[DFT-PBEsol] Sr6RhPt in P-31c, neutral rhodium-site vacancy, periodic cell with 32 atoms: electronic DOS in a window of about ±0.4 eV centered on the Fermi energy = 0.668 states/eV per atom
[DFT (r2SCAN)] Ga2S2Te in I41md, chlorine atom occupying a tellurium lattice site, site fraction 1/6: total magnetic moment per cell = 1 Bohr magnetons, maximum site-projected spin moment = 0.143 Bohr magnetons
[DFT-PBEsol] Na3AsSe3 in R3c, tin atom occupying an arsenic lattice site, site fraction 1/4: calculated largest E_g near the Fermi energy = 1.224 eV, calculated energy gap between occupied and unoccupied states = 0.000 eV
[DFT (r2SCAN)] SrCa3Zn in Cm, neutral calcium-site vacancy (site 3 of 6), periodic cell with 30 atoms: electronic DOS in a window of about ±0.4 eV centered on the Fermi energy = 1.051 states/eV per atom
[DFT-PBEsol] Pd5Cu2Sb in I4/mmm, (100) surface, 6.1 Å film: surface formation energy = 1.64 J/m2
[DFT (r2SCAN)] RbIn4I5 in I4/m, (100) surface, 10.9 Å film: calculated bandgap energy = 2.43 eV
[hybrid DFT (HSE06)] HoRu2Ge2 in I4/mmm: electronic DOS in a window of about ±0.2 eV centered on the Fermi energy = 0.363 states/eV per atom, near-E_F spin polarization = -1.37 %, maximum site-projected spin moment = 4.052 Bohr magnetons [lab value: ordered moment 6.6 μB (for Ho)]
[DFT-PBEsol] Ir2AuTe4 in Fd-3m, neutral tellurium-site vacancy, vs. pure elements, 56 atoms/cell: formation energy E_f = 2.95 eV
[hybrid DFT (HSE06)] CoNiGe in Pmc21 (remark: doubtful: it includes the strain energy of another functional's geometry): heat of formation = -0.02 eV/atom
[PBEsol+DMFT] CaMnOS in Cmc21, (100) surface, 7.5 Å film (remark: not the ground state): maximum long-time d-shell magnetic moment in the paramagnetic phase = 4.792 Bohr magnetons, largest instantaneous d-shell moment m_inst = 4.813 Bohr magnetons
[hybrid DFT (HSE06)] CsPbInCl6 in P312: lattice parameter along the a axis = 7.216 Å, lattice constant c = 7.543 Å
[HSEsol] Ta3Sn in Pm-3n: calculated bandgap energy = 0.00 eV [lab value: band gap 0 eV (A15, a metal, no gap)]
[DFT (r2SCAN)] Ca2MnBiO6 in C2/m, (010) surface, 5.6 Å film (remark: not the ground state): ionization potential = 5.37 eV
[r2SCAN+D3(BJ)] beta-InSe, hafnium atom occupying an indium lattice site, site fraction 1/16: lattice parameter along the a axis = 4.048 Å, lattice constant c = 16.60 Å, average bond length at the dopant site (4 nearest neighbors) = 2.654 Å, ΔV/V (per-atom volumes) = -1.237 %
[DFT (LDA)] TiTa2NbC4 in P4mm: electronic DOS in a window of about ±0.4 eV centered on the Fermi energy = 0.319 states/eV per atom
[DFT (LDA)] TaPt2SSe5 in P3m1, antimony atom occupying a sulfur lattice site, site fraction 1/4: electronic DOS in a window of about ±0.4 eV centered on the Fermi energy = 0.321 states/eV per atom
[hybrid DFT (HSE06)] (110) LaZn4 surface in Cmcm, slab thickness = 15.9 Å: electronic DOS in a window of about ±0.2 eV centered on the Fermi energy = 0.466 states/eV per atom
[DFT-PBEsol] Ga2SiS in I-42d: Voigt–Reuss–Hill shear modulus = 37.01 GPa, E_VRH = 93.72 GPa, c11 = 98.48 GPa, c12 = 54.00 GPa, c13 = 48.29 GPa
[DFT-PBEsol] (10-10) ErAgSi surface in P-62m, slab thickness = 6.0 Å: mean nearest-neighbour distance = 2.700 Å, distance between the top and bottom atomic planes of the slab = 4.955 Å, shortest interatomic distance d_min = 2.593 Å
[DFT-PBEsol] (010) ordered Hg0.75Zn0.25S surface in Cm, slab thickness = 6.1 Å: surface formation energy = 0.32 J/m2
[BEEF-vdW] (101) AcZnAsO surface in P4/nmm, slab thickness = 11.3 Å (remark: doubtful: it includes the strain energy of another functional's geometry): surface formation energy = 0.76 J/m2
[TM] Ta4N3 in Fmmm: electronic DOS in a window of about ±0.4 eV centered on the Fermi energy = 0.332 states/eV per atom
[DFT (r2SCAN)] wolframite-type MgMoO4 in P2/c, Si substituting for Mg, 1 in 4: total magnetic moment per cell = 2 Bohr magnetons
[hybrid DFT (HSE06)] ordered Mg0.25Hg0.75Te in Pmn21, neutral tellurium-on-mercury antisite defect (site 2 of 2), periodic cell with 32 atoms (remark: doubtful): calculated largest E_g near the Fermi energy = 0.818 eV, calculated energy gap between occupied and unoccupied states = 0.818 eV
[HSE03] Ag4CuIn in P4/mmm: electronic DOS in a window of about ±0.4 eV centered on the Fermi energy = 0.260 states/eV per atom
[HISS] CdCo2F6 in P-31m: calculated bandgap energy = 5.22 eV
[OFR2] Mg4Zn4S5Se3 in P3m1: calculated largest E_g near the Fermi energy = 1.838 eV, calculated energy gap between occupied and unoccupied states = 1.838 eV
[DFT-PBEsol] (10-10) ZrNbMn4 surface in P-3m1, slab thickness = 12.5 Å (remark: doubtful): surface formation energy = 2.82 J/m2
[EAM (force field)] FePt2Ni8 in C2/m: lowest optical phonon frequency at Γ (imaginary shown as negative) = 89.86 cm-1
[DFT (r2SCAN)] (010) ZrAgAl surface in Cmcm, slab thickness = 8.0 Å: WF = 4.45 eV
[r2SCAN+rVV10] Mo3S3SeTe2 in Cm, sheet, 1 layer: directionally averaged hole effective mass (harmonic mean) = 0.834 m₀
[vdW-DF2] Pd3In7 in Im-3m, bismuth atom occupying a palladium lattice site, site fraction 1/12: electronic DOS in a window of about ±0.4 eV centered on the Fermi energy = 0.409 states/eV per atom